DFT results

monoclinic BaW2O6 [C2/m, no. 12] by GGA-PBEsol -> B_0 104 GPa
tetragonal ordered Sn0.25Ge0.5Si0.25Te2 [P-4, no. 81] by MACE-MPA-0 (machine-learned potential) -> single-crystal elastic constant C44 10.26 GPa, ν_H 0.310, isotropic aggregate V_P 2.116 km s⁻¹, speed of sound (shear waves, polycrystal) 1.111 km s⁻¹, Debye temperature from elastic wave velocities 111.8 K
rhombohedral AuInS2 [R-3m, no. 166], +1% uniaxial deformation along [0001] by PET-MAD-S 1.6+D3(BJ) (machine-learned potential) -> strain energy E_s 1.481 meV/atom, uniaxial tensile stress (negative in compression) 2.046 GPa
rhombohedral LaPt4Al3 [R-3m, no. 166], (11-20) in-plane biaxial strain of +0.75% by optB88-vdW -> DOS within ~0.2 eV of E_F 0.277 states/eV per atom
Ta5Ru [P4/mmm] by HSE06 hybrid DFT -> DOS within ~0.2 eV of E_F 0.566 states/eV per atom
tetragonal BaScSi [P4/nmm, no. 129] by DFT-LDA -> DOS within ~0.2 eV of E_F 0.955 states/eV per atom
trigonal Ni2AgCuIn2 [P3m1, no. 156] by SevenNet-l3i5 (machine-learned potential) -> single-crystal elastic constant C11 158.7 GPa, single-crystal elastic constant C12 105.1 GPa, single-crystal elastic constant C13 87.84 GPa, single-crystal elastic constant C33 126.1 GPa, single-crystal elastic constant C44 17.47 GPa
tetragonal HfMo3N4 [I4/mmm, no. 139] by GGA-PBEsol -> DOS within ~0.2 eV of E_F 0.636 states/eV per atom